Calculated properties

Within DFT-PBEsol, melilite-type CdBa₂Ge₂O₇ is found to have a calculated band gap of 2.95 eV.
Within DFT (r2SCAN), dilead silicate (Pb₂SiO₄) in Pnma (at 2.5 GPa) is found to have a calculated band gap of 3.54 eV.